[RPBE] Cl-decorated Σ5 (310)[001] symmetric tilt grain boundary in bcc W, with 1.26 solute atoms per square nanometre (remark: the same calculation in r2SCAN missed its lab check): segregation energy at the most stable site, relative to the most stable site in bulk W (negative = bound) = -2.06 eV